First-principles data

At the GGA-PBEsol level, RbAlP (rubidium aluminum phosphide) [No. 12] (-1.6% uniaxial strain parallel to [010]) shows a cell volume per atom of 25 Å3/atom.